Calculated properties

When O2 on the (101) surface of α-cristobalite SiO2 carrying 4.9 OCH3 groups per nm² (adsorbed without dissociation, 0.61/nm²) is calculated with r²SCAN+rVV10 (remark: at best metastable, as a reacted form is lower in r2SCAN+rVV10), the min. nonbonded d(O···H), O in adsorbate, H in surface is 2.61 Å and the largest change in d(O–O) from the free to the adsorbed molecule is 0.001 Å.